Calculated properties

SCAN gives Hf on the Ta site (Hf(Ta)) (site 3 of 3) in monoclinic Ta5NbC6 (P2/m) (1 in 10) a DOS near E_F (about ±0.4 eV) of 0.294 states/eV per atom. DFT (LDA) predicts that Fe substituting for Ni in ZrNi2 (Fd-3m) (25% Fe) has a DOS near E_F (about ±0.4 eV) of 1.153 states/eV per atom, a degree of spin polarisation around E_F of -9.40 %, a total spin moment m_s of the cell of 0.452 Bohr magnetons and a largest on-site spin moment of 0.438 Bohr magnetons. DFT-r2SCAN gives trigonal Nb2TiMoN4 (P-3m1) a DOS near E_F (about ±0.4 eV) of 0.488 states/eV per atom. DFT-r2SCAN gives Al on the Ni site (Al(Ni)) in D019 ZrNi3 (1 in 18) a DOS near E_F (about ±0.4 eV) of 0.462 states/eV per atom.